* tetragonal P42/nmc HfO₂ with Ce substituting 12.5% of the cations, clamped to the polar phase's (111) plane at 0% biaxial strain, in its own lowest orientation, one quasi-random Hf28Ce4O64 cell: r2SCAN+rVV10 (remark: the tetragonal cell is distorted, and is tetragonal only on average) density ρ 10.041 g/cm^3, effective polar phonon frequency 271 cm^-1
* SiO₂ in non-crystalline form, reaction Si-O + HF → Si-F + H-O of one molecule with one Si-O bond, at the bond with the lowest transition state found: rev-vdW-DF2 on r2SCAN+rVV10 geometries (remark: barely checked against measurements; a learned potential made the glass; probably about 0.2 eV too low, to judge by coupled cluster on molecules) activation energy relative to the molecule's lowest-energy state next to the bond 0.84 eV